Q: What does LAK on r²SCAN geometries give for a hydroxyl's H at interstitial H (charge -1; with two electrons trapped on metals) in amorphous InGaZnO4 (cooled at 270 K/ps) (remark: such values missed their lab check, which had only other elements; a learned potential made the glass; some sites may ionize in a larger cell; some sites aren't minima in HSE06; most sites include a lasting rearrangement of the glass; most sites are probably less stable than at charge +1)?
A: The mean magnitude of the ²H quadrupolar coupling constant C_Q over 32 sites is 0.246 MHz, the min abs(C_Q) for ²H over 32 sites is 0.100 MHz, the upper end of the range of ²H C_Q magnitudes at 32 sites is 0.319 MHz, the site-to-site variation in the absolute ²H quadrupole coupling constant C_Q (1σ, 32 sites) is 0.054 MHz, the site-averaged ²H NMR quadrupolar coupling magnitude C_Q (3 sites whose oxygen is bonded to 2 gallium and 1 zinc neighbours) is 0.235 MHz and the size of the quadrupole coupling C_Q of ²H (mean over the 4 sites where its O is bonded to 2 In) is 0.228 MHz.